Calculated properties

formula	space group	system	method	density of states within about 0.2 eV of the Fermi level [states/eV per atom]
IrB (100)	Cmcm	film thickness 8.1 Å	GGA-PBEsol	0.372